Simulation summary

orpiment (As2S3) by r²SCAN+rVV10 -> average phonon frequency of the As atoms 168 cm^-1, average phonon frequency of the S atoms 236 cm^-1
In5P3S3 (#25) by r²SCAN+rVV10 -> average phonon frequency of the In atoms 122 cm^-1, average phonon frequency of the P atoms 299 cm^-1, average phonon frequency of the S atoms 230 cm^-1
VWSe2S2 (P-6m2) by r²SCAN+rVV10 -> average phonon frequency of the V atoms 270 cm^-1, average phonon frequency of the W atoms 168 cm^-1, average phonon frequency of the Se atoms 170 cm^-1, average phonon frequency of the S atoms 328 cm^-1
thiospinel ZnCo2S4 by DFT-r2SCAN -> average phonon frequency of the Zn atoms 158 cm^-1, average phonon frequency of the Co atoms 265 cm^-1, average phonon frequency of the S atoms 310 cm^-1
RhAsS (#29) by DFT-r2SCAN -> average phonon frequency of the Rh atoms 204 cm^-1, average phonon frequency of the As atoms 222 cm^-1, average phonon frequency of the S atoms 322 cm^-1
half-Heusler TiIrSb by DFT-r2SCAN -> average phonon frequency of the Ti atoms 244 cm^-1, average phonon frequency of the Ir atoms 134 cm^-1, average phonon frequency of the Sb atoms 166 cm^-1
BaGa2Te2Se2 (#66) by r²SCAN+rVV10 -> average phonon frequency of the Ba atoms 77 cm^-1, average phonon frequency of the Ga atoms 168 cm^-1, average phonon frequency of the Te atoms 104 cm^-1, average phonon frequency of the Se atoms 133 cm^-1
cubic perovskite KMgF3 by DFT-r2SCAN -> average phonon frequency of the K atoms 144 cm^-1, average phonon frequency of the Mg atoms 356 cm^-1, average phonon frequency of the F atoms 276 cm^-1
CoInF6 (#2) by r²SCAN+U -> average phonon frequency of the Co atoms 283 cm^-1, average phonon frequency of the In atoms 176 cm^-1, average phonon frequency of the F atoms 291 cm^-1
BaFeRhO6 (#149) by r²SCAN+U -> average phonon frequency of the Ba atoms 89 cm^-1, average phonon frequency of the Fe atoms 319 cm^-1, average phonon frequency of the Rh atoms 258 cm^-1, average phonon frequency of the O atoms 419 cm^-1
Tl2Mn(SO4)2·6H2O (#14) by r²SCAN+U+rVV10 -> average phonon frequency of the Tl atoms 43 cm^-1, average phonon frequency of the Mn atoms 179 cm^-1, average phonon frequency of the H atoms 1690 cm^-1, average phonon frequency of the S atoms 663 cm^-1, average phonon frequency of the O atoms 443 cm^-1
AsP (#166) by r²SCAN+rVV10 -> average phonon frequency of the As atoms 159 cm^-1, average phonon frequency of the P atoms 268 cm^-1